{"compound": "SnZrI5Cl", "space_group": "P1", "method": "hybrid DFT (HSE06)", "longitudinal acoustic velocity (polycrystalline average) [km/s]": 1.968, "isotropic aggregate V_S [km/s]": 1.164, "Debye temperature from elastic constants [K]": 111.3}
{"compound": "W4Se5STe2", "space_group": "P1", "method": "DD-r²SCANH", "calculated band-gap energy [eV]": 1.3}
{"compound": "Ta2CoAl3", "space_group": "R-3m", "system": "P = 10 GPa", "method": "PBEsol+DMFT", "calculated band-gap energy [eV]": 0.0}
{"compound": "ordered PtS0.75Se1.25", "space_group": "P3m1", "method": "r²SCAN+D3(BJ)", "formation energy from the elements [eV/atom]": -0.5}